Calculated properties

1. germanium disulfide in Ibam: DFT-HSE06 theoretical smallest valence-to-conduction band separation at the same k-point 3.13 eV
2. O7RuY3 in C2221: Boltzmann equation in r2SCAN (remark: without scattering by spins) r2SCAN anisotropy ratio (max/min) of the lattice thermal conductivity κ_L at room temperature 1.79, lattice thermal conductivity along the least conductive direction at room temperature (r2SCAN) 1.70 W/(m·K), average κ_L at room temperature (BTE, r2SCAN) 2.17 W/(m·K)
3. MoO6Sc2 in P321, wavelength: 248, thickness: 2000, diameter: 50, bias: 3, gap: HSE06, bands: semilocal: AMSET (on r2SCAN's bands) electron mobility in the photodiode 9.6 cm2/V·s, μ_p in the photodiode 4.5 cm2/V·s
4. CdMg5S6 in C2/m: DFT-r2SCAN r2SCAN phonon thermal conductivity in the a direction at room temperature from Boltzmann transport theory 4.50 W/(m·K), κ_L along b at room temperature (r2SCAN, phonon BTE) 4.31 W/(m·K), κ_L,c(300 K) from DFT (r2SCAN) + phonon BTE 4.73 W/(m·K), mean free path above which phonons carry half of the heat at room temperature (Boltzmann transport, r²SCAN) 23.4 nm, lattice contribution to the thermal conductivity at room temperature (directional average, single isotope per element, r2SCAN + BTE) 4.50 W/(m·K), r2SCAN BTE 4ph share of heat-carrying phonon scattering at room temperature 12.3 %
5. Ba3MoN4 in Pbca: DFT-HSE06 total magnetic moment per atom 0.0 μ_B/atom
6. Fe14GaMn in Cmmm: DFT-r2SCAN total magnetic moment per atom 2.5 μ_B/atom
7. ZnNi2O4 in I41/a: r2SCAN+U formation enthalpy -1.2 eV atom⁻¹
8. NaO6RbTa2 in P4/mmm: DFT-r2SCAN cell volume per atom 13 A^3/atom
9. ScSi in Pnma: G0W0@r2SCAN τ_e at 2 eV (G₀W₀) 5.9 fs, electron inelastic mean free path λ at 2 eV in the G0W0 approximation 2.0 nm, electron inelastic mean free path λ at 5 eV in the G0W0 approximation 0.4 nm, quasihole lifetime at 2 eV from one-shot GW 7.1 fs, hole λ_inel (2 eV, G₀W₀) 2.3 nm
10. CaFLiO6Ta2 in Imma: DFT-HSE06 theoretical bandgap 5.3 eV
11. Se3SiTl2 in P-1: perturbation theory (r2SCAN) ε_∞ used in AMSET 7.5
12. HgMgS4Zn2 in I-4, temperature: 300: DFT-r2SCAN κ_L,c(300 K) from DFT (r2SCAN) + phonon BTE 2.98 W/(m·K)
13. PPd5Zn in P4/mmm: DFT-r2SCAN cell volume per atom 15 A^3/atom
14. Zr2Se in Pnnm: DFT-r2SCAN shear modulus of elasticity 60 GPa, E 155 GPa
15. Zr2SeS5 in Pm: r2SCAN+rVV10 shear modulus of elasticity 22 GPa, E 57 GPa
16. Ca2SnO4 in Pbam: Boltzmann equation in the hybrid HSE06 ratio of coherences' conductivity κ_C to total lattice thermal conductivity at room temperature (Boltzmann equation, HSE06) 3.73 %, maximum-to-minimum directional phonon thermal conductivity ratio at room temperature from HSE06 1.99, phonon thermal conductivity κ_ph at room temperature in the direction of poorest heat conduction, calculated with HSE06 8.00 W/(m·K), mean relative phonon linewidth at room temperature (HSE06) 1.6 %, average lattice thermal conductivity at room temperature from the Boltzmann transport equation (HSE06) 10.72 W/(m·K)